At the DFT-HSE06 level, the (11-20) surface of PdSn (P63/mmc) (8.1 Å film) shows a calculated bandgap of 0.0 eV. In experiments on bulk PdSn (B31, Pnma), the band gap is 0 eV (a metal, no gap).

At the DFT-HSE06 level, GaCu2AsSe4(100) (No. 121) (11.4 Å thick film) shows a calculated bandgap of 0.0 eV.

According to r2SCAN+SOC, the (100) surface of SrRuP (P4/nmm) (8.0 Å film) has a calculated bandgap of 0.0 eV.

According to HSEsol, the (100) surface of BaMg2AuSi (I4mm) (9.1 Å film) has a calculated bandgap of 0.0 eV.

According to B1WC, FeLaBa2O6 (No. 225) (remark: not the ground state) has a calculated bandgap of 2.1 eV.

According to GW (G0W0@r2SCAN), RhMnCl6 (No. 5) has a calculated bandgap of 1.6 eV.

According to DFT-HSE06, Ca3Nb3Ir6Al2Zn (F222) has a calculated bandgap of 0.0 eV.

At the DFT-HSE06 level, a (110) film of NbWMo (about 8 Å thick ({10-10} on the underlying hexagonal axes), with Co for the outermost W) shows a calculated bandgap of 0.0 eV.

At the HISS+SOC level, HgPb2S3 (No. 12) shows a calculated bandgap of 1.3 eV.

At the DFT-HSE06 level, an isolated sheet of SnWS2Se2 (No. 8) (2 layers thick) shows a calculated bandgap of 0.0 eV.

According to HSE12s, WPd2Ag (P4/mmm) has a calculated bandgap of 0.0 eV.

According to DFT-HSE06, a (0001)-cut slab of Hg3Eu (~8 Å thick, outermost Eu replaced by Y) has a calculated bandgap of 0.0 eV.